With revPBE, we obtain for Sc substituting for In in InGa3Al2N6 (P-4m2) (1 in 4) (remark: doubtful: it includes the strain energy of another functional's geometry) a substitution energy of -3.78 eV.
Calculations on the neutral Va(Al) defect (site 2 of 2) in ordered In0.5AlGa0.5O3 (R3) (40-atom cell, from the pure elements) with DFT (PBE) yield a formation energy of 11.49 eV.
With DFT (PBEsol), we obtain for the (100) surface plane of CGeSi2 (Pmn21) (10.0 Å film) an ionization energy of 4.88 eV.
With DFT (PBEsol), we obtain for the (11-20) surface plane of CIn2Te (R3m) (3.9 Å film) an ionization energy of 5.05 eV.